Calculated properties

Task: estimate the HSE06 result for Ba4SbTe2I in I4/mmm (remark: doubtful: it includes the strain energy of another functional's geometry).
Answer: enthalpy of formation -1.83 eV atom⁻¹

Task: estimate the PBEsol result for V2Al in I4/mmm (remark: without LO-TO splitting).
Answer: highest-frequency Γ mode without LO–TO splitting 353 1/cm

Q: What does PBEsol give for RbAuSe in Cmcm (biaxially strained by -1% in the (001) plane)?
A: The maximum first-shell Rb–neighbour separation r_max is 4.075 Å and the out-of-plane strain normal to (001) is 0.934 %.

Q: What does PBEsol give for FeCo4Mn in P6/mmm?
A: The volume is 10.9 Å3/atom.

Task: estimate the HSE06+BSE result for CH3Cl in Cmc21.
Answer: exciton binding energy (lowest direct state) 2.702 eV, lowest bright exciton energy 6.003 eV and refractive index at 589 nm including excitonic effects 1.637

Q: What does MACE-MPA-0 (machine-learned potential) give for MgCdY6Zn4 in P4/mmm?
A: The volume is 24.3 Å3/atom.

Task: estimate the r²SCAN result for Ta3MoN2 in P3m1 (+3% biaxial strain in the (0001) plane).
Answer: volume 13.4 Å3/atom

Task: estimate the PBEsol+D3 result for C10H8N2S2 in P21/c (at 3 gigapascals).
Answer: calculated VBM–CBM gap 2.55 eV

Task: estimate the r²SCAN result for Na2SnCl4I2 in I4/mmm.
Answer: enthalpy of formation -1.28 eV atom⁻¹

Task: estimate the r²SCAN+SOC result for SnHg3S4 in P-43m (+2% biaxial strain in the (001) plane).
Answer: volume 27.7 Å3/atom

Task: estimate the vdW-DF2 result for Sr4CrFeO6 in C2/m (uniaxial strain ∥ [001]: +1.6%) (remark: doubtful).
Answer: strain energy E_s 0.280 meV/atom and uniaxial stress (tension positive) 0.936 GPa

Task: estimate the r²SCAN result for Hf5Al4 in P63/mcm.
Answer: volume 19.1 Å3/atom